Computed values

1. NbO$_{4}$Sc [No. 12]: r2SCAN avg. NN distance at the Sc site (6 neighbors) 2.109 Å
2. Cs$_{2}$KSc$_{3}$Te$_{6}$ [No. 12]: r2SCAN avg. NN distance at the Sc site (6 neighbors) 2.975 Å
3. LuScNb2O8 [Cm]: HSE06 avg. NN distance at the Sc site (6 neighbors) 2.132 Å
4. HfO$_{5}$Sc$_{2}$ [No. 15]: r2SCAN avg. NN distance at the Sc site (6 neighbors) 2.142 Å
5. Ba2Sc2Ag2SeS5 [Cm]: r2SCAN avg. NN distance at the Sc site (6 neighbors) 2.681 Å
6. Sc4S3O3 [C2]: PBEsol avg. NN distance at the Sc site (6 neighbors) 2.335 Å
7. SScTe$_{3}$Tl$_{2}$Y [No. 6]: r2SCAN avg. NN distance at the Sc site (6 neighbors) 2.910 Å
8. Sb$_{3}$ScSe$_{4}$Te$_{2}$ [No. 6]: r²SCAN+D3(BJ) avg. NN distance at the Sc site (6 neighbors) 2.844 Å